Q: What does r²SCAN+rVV10 give for AuHgRb2I6 (C2/m, no. 12)?
A: The density-of-states mass of conduction electrons is 3.3 mₑ, the effective conduction band density of states (300 K) is 1.5e+20 per cm³, the energy separation to the next conduction band of the same spin is 0.77 eV, the effective mass of holes is 2.6 mₑ, the density of states effective mass of holes is 2.6 mₑ and the valence-band effective DOS at 300 K is 1.1e+20 per cm³.

Q: What does r²SCAN+rVV10 give for Bi2Pb6Po2S7 (R-3m, no. 166)?
A: The mean atomic volume is 28.2 A^3/atom.